Task: estimate the HSE06 on r²SCAN geometries result for an H atom (of a hydroxyl; nearest O at 0.997 and 1.60 Å; its O has Zn at 1.88 Å (which has 4 O), In at 2.20 Å (6 O)) at an O vacancy holding two H (charge +2; as one H on metal and a hydroxyl; the missing O was bonded to 1 In, 1 Ga and 2 Zn; nearest metals Ga at 1.9 Å, Zn at 2.1 Å, Zn at 2.5 Å, In at 2.6 Å and Ga at 3.5 Å) in amorphous phase of InGaZnO4 (3 K/ps quench) (remark: such values missed their lab check, which had only other elements; a learned potential made the glass; includes a lasting rearrangement of the glass).
Answer: nuclear quadrupole coupling constant C_Q of ²H 0.197 MHz and quadrupolar asymmetry 0.04

Task: estimate the HSE06 on r²SCAN geometries result for an H atom (neighbours Zn at 1.68 Å (which has 3 O), In at 1.84 Å (4 O); nearest O at 2.64 and 2.68 Å) at an O vacancy holding one H (charge +1; as H on metal; the missing O was bonded to 3 In and 1 Zn; nearest metals Zn at 1.7 Å, In at 2.2 Å, In at 2.5 Å, In at 2.6 Å and In at 3.4 Å) in amorphous In-Ga-Zn-O (In:Ga:Zn = 3:1:2) (remark: such values missed their lab check, which had only other elements; a learned potential made the glass; includes a lasting rearrangement of the glass).
Answer: nuclear quadrupole coupling constant C_Q of ²H 0.060 MHz and quadrupolar asymmetry 0.52

Task: estimate the LAK on r²SCAN geometries result for an H atom (neighbours In at 1.97 Å (which has 4 O), In at 2.01 Å (5 O); nearest O at 2.77 and 2.91 Å) at an O vacancy holding one H (charge -1; as H on metal; the missing O was bonded to 3 In; nearest metals In at 2.1 Å, In at 2.2 Å, In at 2.4 Å, Ga at 2.9 Å and In at 3.5 Å) in amorphous In-Ga-Zn-O (In:Ga:Zn = 10:1:1) (remark: such values missed their lab check, which had only other elements; a learned potential made the glass; it may ionize in a larger cell; metals trap two of the electrons, and in HSE06 such forms are almost never as stable as charge +1; includes a lasting rearrangement of the glass).
Answer: nuclear quadrupole coupling constant C_Q of ²H 0.043 MHz and quadrupolar asymmetry 0.37

Task: estimate the r2SCAN result for an H atom (of a hydroxyl; nearest O at 0.974 and 2.28 Å; its O has Zn at 2.13 Å (which has 4 O), In at 2.24 Å (5 O), In at 2.31 Å (5 O)) at interstitial H (charge -1; as a hydroxyl; nearest metals Zn at 2.6 Å, In at 2.6 Å, In at 2.7 Å, Ga at 3.0 Å and Ga at 3.1 Å) in amorphous In-Ga-Zn oxide (In:Ga:Zn = 1:3:2) (remark: such values missed their lab check, which had only other elements; a learned potential made the glass; metals trap two of the electrons, and in HSE06 such forms are almost never as stable as charge +1).
Answer: nuclear quadrupole coupling constant C_Q of ²H 0.277 MHz and quadrupolar asymmetry 0.01

Q: What does r2SCAN give for an H atom (neighbours In at 1.91 Å (which has 5 O), In at 2.06 Å (5 O), In at 2.36 Å (5 O); nearest O at 2.76 and 2.78 Å) at an O vacancy holding one H (charge +1; as H on metal; the missing O was bonded to 4 In; nearest metals In at 1.9 Å, In at 2.2 Å, In at 2.3 Å, In at 2.5 Å and In at 3.7 Å) in In2O3 in the amorphous phase (remark: such values missed their lab check, which had only other elements; a learned potential made the glass)?
A: The nuclear quadrupole coupling constant C_Q of ²H is 0.050 MHz and the quadrupolar asymmetry is 0.22.

Q: What does LAK on r²SCAN geometries give for an H atom (of a hydroxyl; nearest O at 0.980 and 1.79 Å; its O has In at 2.15 Å (which has 5 O), In at 2.22 Å (7 O)) at interstitial H (charge -1; as a hydroxyl; nearest metals Zn at 2.4 Å, In at 2.7 Å, In at 2.8 Å, Ga at 2.9 Å and In at 3.1 Å) in amorphous In-Ga-Zn-O (In:Ga:Zn = 2:2:1) (remark: such values missed their lab check, which had only other elements; a learned potential made the glass; metals trap two of the electrons, and in HSE06 such forms are almost never as stable as charge +1)?
A: The nuclear quadrupole coupling constant C_Q of ²H is 0.241 MHz and the quadrupolar asymmetry is 0.04.